First-principles data

bixbyite In2O3 (Ia-3), lanthanum-on-indium substitution (La_In), C2-symmetric In site, neutral / r²SCAN / smallest eigenvalue of the on-site force-constant matrix of La 12.1 eV/Å² / on-site force constant of La along the intermediate principal axis 16.1 eV/Å² / maximum principal value of the onsite force-constant tensor Φii of the lanthanum atom 19.2 eV/Å²